transition state of the gas-phase ligand exchange Mo(N(CH3)2)4 + AlH3 → MoH(N(CH3)2)3 + AlH2(N(CH3)2), step 2 of 2 on the singlet surface by ωB97X-D3(BJ) -> Mo-N distance (bond that the reaction breaks) 2.36 Å, Mo-N Mayer bond order (bond that the reaction breaks) 0.33, Al-H distance (bond that the reaction breaks) 1.73 Å, Al-H Mayer bond order (bond that the reaction breaks) 0.49, Mo-H distance (bond that the reaction forms) 1.84 Å, Mo-H Mayer bond order (bond that the reaction forms) 0.47
clean (101) surface of anatase TiO₂, reaction Ti* + NbCl5(g) → [1 Nb in Ti's place, with 1 Cl adsorbed]* + TiCl4(g) at a top Ti atom (originally bonded to 5 O), lateral cell area of 1.55 nm² by r²SCAN+rVV10 (remark: not checked against measurements) -> reaction energy of the conversion -0.91 eV
bare (0001)-oriented ruthenium surface, C atom (bonded to 2 H and 2 C; one of 2 alike) of intact adsorbed BuSH, coverage = 0.99/nm2 by r²SCAN ΔSCF on r²SCAN+rVV10 geometries (remark: not checked against measurements; at best metastable, as a reacted form is lower; the hole is probably overscreened in this small cell) -> core-level C 1s binding-energy shift (relative to C bonded to 2 H and 2 C in gaseous BuSH, the lower in binding energy of 2 such, after adding the adsorbate-free surface's work function) -0.69 eV, initial-state part of the C 1s shift (relative to C bonded to 2 H and 2 C in gaseous BuSH, the lower in binding energy of 2 such, after adding the adsorbate-free surface's work function) 0.96 eV, final-state (screening) part of the C 1s shift (relative to C bonded to 2 H and 2 C in gaseous BuSH, the lower in binding energy of 2 such, after adding the adsorbate-free surface's work function) -1.65 eV
Ge(100)-(2×1), with one Br on each dimer atom, etch step (*Ge)2(*GeBr)GeBr + H2O(g) + H2O(g) → (*Ge)2(*GeBr)Ge(OH) + HBr(g) + H2O(g) (H2O replacing Br, with a second H2O as the proton's relay), 1.28 nm² cell by HSE06-D3(BJ)//r²SCAN+rVV10 (remark: its k-points omit Γ, so the gap may be too wide) -> calculated gap of the thin slab with its surface states (before the step) 1.63 eV, highest occupied level of the slab (before the step, relative to vacuum) -6.29 eV, lowest unoccupied level of the slab (before the step, relative to vacuum) -4.66 eV, calculated gap of the thin slab with its surface states (after the step, with any gaseous product gone) 1.65 eV, highest occupied level of the slab (after the step, with any gaseous product gone, relative to vacuum) -6.23 eV, lowest unoccupied level of the slab (after the step, with any gaseous product gone, relative to vacuum) -4.58 eV
reaction H2* → 2 H* on Si-terminated CoSi2(111) precovered with 10.8 H per nm², simulation cell of 1.12 nm² in the surface plane by RPBE//rev-vdW-DF2 (remark: the clean surface's value is doubtful; it binds differently on the clean surface) -> energy of the transition state less that on the clean surface, both relative to the gas 0.39 eV
a-HfO₂ on a-SiO₂, O atom (bonded to 2 Si at 1.67 to 1.71 Å and 1 Hf at 2.44 Å; 3.2 Å from the defect's centre; 1.5 Å into the amorphous SiO2 from the interface) at interstitial H (charge +1; 0.1 Å into the amorphous SiO2 from the interface) in a stack by r²SCAN ΔSCF on HSE06 geometries (remark: atoms' shifts narrowly missed their lab check; one small model of the interface) -> core-level O 1s binding-energy shift (relative to the same atom without the defect) 0.49 eV
diamond cubic elemental silicon, substitutional tin neighboring an interstitial fluorine atom (Sn_Si–Fᵢ), overall spin moment 0 μB when the defect charge is +1, 1 μB when it is 0, metastable arrangement when it is +1 by DD-r²SCAN (remark: it has rearranged away from the named sites; one charge is never the lowest (negative U); the pair isn't bound at some charges; from an extrapolated curve; such values missed their lab check) -> relaxation energy (charge 0, from the geometry of charge +1) 0.08 eV, Huang Rhys factor (charge 0, from the geometry of charge +1) 7.3
bare NiSi(010), in the setting Pnma, whose b is the shortest axis, N atom (in C6H18N3Sn; bonded to 2 C and Sn) of reacted Sn(NMe2)4 (split into C6H18N3Sn (on Ni and Si) and C2H6N (on Si)), coverage 0.44 per nm² by r²SCAN on r²SCAN+rVV10 geometries (remark: the thin slab distorts; the surface is metastable, as it has a lower form; other products may be lower) -> Bader charge of N (ground state) -1.27 e
a-Ga₂O₃, O atom (bonded to 2 Ga; to 3 Ga without the defect; 1.86 Å from the defect) at interstitial H (charge -1; as a hydroxyl; nearest metals Ga at 2.5 Å, Ga at 2.5 Å, Ga at 2.8 Å, Ga at 2.9 Å and Ga at 3.1 Å) by r²SCAN (remark: such values missed their lab check; a learned potential made the glass; metals trap two of the electrons; the sign means little, as η is near 1) -> quadrupole coupling C_Q of ¹⁷O 4.53 MHz, field-gradient asymmetry η 0.96
corundum (aluminium oxide), interstitial silicon atom (Siᵢ), defect charge +2, concentration 1e20 cm⁻³, carrier-phonon scattering not included by HSE06 (partly with r²SCAN force constants) + T-matrix and Boltzmann transport (remark: the same calculation in r2SCAN missed its lab check on dopants that give free carriers; the defect's scattering is probably a little low) -> lattice thermal conductivity at 300 K (perpendicular to c) 24.0 W/(m K), lattice thermal conductivity at 300 K (along c) 25.1 W/(m K)
cubic diamond (carbon), substitutional palladium (PdC), lowest formation energy configuration for each q by DD-r²SCAN -> relaxation volume (charge +1, Fermi level at the valence band top) 12.1 Å³, relaxation volume (charge +1, Fermi level at the conduction band bottom) 13.0 Å³, slope of the formation energy with tensile biaxial strain in the (001) plane (charge +1, Fermi level at the valence band top) -633 meV/%, slope of the formation energy with tensile strain under uniaxial stress along [110] (charge +1, Fermi level at the valence band top, minimum over orientations) -363 meV/%, slope of the formation energy with tensile strain under uniaxial stress along [110] (charge +1, Fermi level at the valence band top, maximum over orientations) -263 meV/%
amorphous multicomponent oxide with In, Ga and Zn cations in a mole ratio of 2:1:2, O atom (neighbours Zn at 1.86 Å (which has 4 O), Zn at 1.92 Å (4 O), In at 1.99 Å (4 O); 2.61 Å from the defect) at interstitial H (charge -1; as H on metal; nearest metals Zn at 1.7 Å, Zn at 1.8 Å, In at 3.0 Å, Ga at 3.0 Å and In at 3.2 Å) by LAK on r²SCAN geometries (remark: such values missed their lab check; a learned potential made the glass; usually not the lowest form at this charge) -> quadrupole coupling C_Q of ¹⁷O 5.48 MHz, field-gradient asymmetry η 0.47
vacancy on an O site with H incorporated, near the interface of SiO₂ on Si(001) (structure model 3), 0.3 angstroms inside the silicon from interface 1 by r²SCAN (remark: one site in one model; not checked against measurements) -> passivation reaction energy (negative if exothermic) exchanging atoms with H2 molecules (Fermi level at mid-gap of Si) 0.33 eV
a C dangling bond (backed by three Si, a C adatom on the hollow site) near the interface of SiO2 on the polar faces of 4H-SiC (model 3), 0.5 Å into the amorphous SiO2 from interface 1, the Si face, (0001), of 4H-SiC against SiO2, total charge 0, reaction: C-H → H in one of that atom's back bonds by RPBE (remark: one path at one site in one model; the same calculation in HSE06 missed its lab check) -> forward barrier 3.87 eV, reverse barrier 0.17 eV, reaction energy (final less initial state) 3.69 eV
hexagonal lanthanum(III) oxide (P3̄m1, No. 164), nitrogen on the oxygen site neighboring strontium on the lanthanum site (NO–SrLa), charge +3, at a 4-fold site of O, C1 but nearly Cs symmetry, local vibrational mode: the 3rd highest of 3, mostly of atoms other than the defect's N by RPBE at r²SCAN's lattice (remark: its lab check passed, but had no case like this) -> harmonic wavenumber 630 cm-1
alpha-cristobalite SiO₂ (101) surface carrying 4.9 × 10¹⁴ single silanols/cm², band of the Si-O stretch of OH bonded to Si (the higher in wavenumber of 2 such; one mode per cell) at the reacting site before the step O-Hf(C5H5)(NMe2)2* → O-HfH(C5H5)(NMe2)* + MeN=CH2 (earlier: HfCp(NMe2)3 binds at O-H and loses NMe2 as HNMe2), lateral cell size 1.6 nm² by r²SCAN+rVV10 (remark: not checked against measurements) -> infrared intensity (per cell, field normal to the surface) 76 km/mol
Mo (Im-3m), randomly placed I atoms on Mo sites, 3.0 per 100 lattice sites by r²SCAN on PBEsol geometries -> rough share of the projected density of states at the Fermi level (on Mo) 99 %, rough share of the projected density of states at the Fermi level (on I) 1 %
amorphous ternary oxide containing indium and zinc in a mole ratio of 1 to 2, O atom (bonded to 1 In and 3 Zn; 3.98 Å from the defect) at interstitial H (charge +1; as a hydroxyl; nearest metals Zn at 2.3 Å, Zn at 2.4 Å, Zn at 2.5 Å, In at 2.6 Å and Zn at 2.7 Å) by LAK on r²SCAN geometries (remark: such values missed their lab check; a learned potential made the glass; includes a lasting rearrangement of the glass) -> quadrupole coupling C_Q of ¹⁷O -1.51 MHz
4H-SiC (P63mc), S on C's site next to interstitial N, 4H polytype, charge +1, on the C site with 4 Si at 1.88 to 1.90 Å, atom: S with 4 Si at 2.14 to 2.19 Å and 1 N at 2.64 Å, part of the defect by r²SCAN -> Bader charge of S (ground state) -1.60 e
La₂Hf₂O₇ (amorphous), reaction La-O + HCl → La-Cl + H-O of one molecule with one La-O bond, minimum encountered when sampling such bonds by rev-vdW-DF2 on r²SCAN+rVV10 geometries (remark: the same calculation in r2SCAN+rVV10 missed its lab check on reaction energies; a learned potential made the glass; the search is unsure in glasses with a metal; the attacked bond doesn't fully break; the energy may include a settling of the glass) -> reaction energy (from the free gas and the empty glass, negative if favourable) -2.03 eV
wurtzite zinc(II) oxide (P6₃mc, No. 186), silver on the zinc site neighboring a missing zinc atom (AgZn–VZn), total magnetic moment 1 μB for q = 0 and 0 μB for q = -1 by r²SCAN (remark: depends on the cell's size; such values missed their lab check) -> emission width at 0 K (electron capture at charge 0) 0.29 eV
TiSi₂ (Strukturbericht C54), (131) twin boundary, Mn on Si site, substituting on the most open Si site, one solute atom per 0.73 nm², with a the shortest axis and c the longest by r²SCAN (remark: not checked against measurements) -> segregation energy from a substitutional site in bulk TiSi2 (negative if bound) -0.72 eV
metallic rhodium(650) (Fm3̄m, No. 225), miscut from (110), without reconstruction by LDA on rescaled PBEsol geometries (remark: not checked against measurements) -> surface energy 3.2 J/m²
clean monoclinic HfO₂(1̄11) slab, O atom (bonded to C, and to Hf of the surface) of intact adsorbed acetone, coverage = 0.76/nm2 by HSE06 ΔSCF on r²SCAN+rVV10 geometries (remark: not checked against measurements; a bond of the surface opens) -> core-level O 1s binding-energy shift (relative to O bonded to C in gaseous acetone) -2.00 eV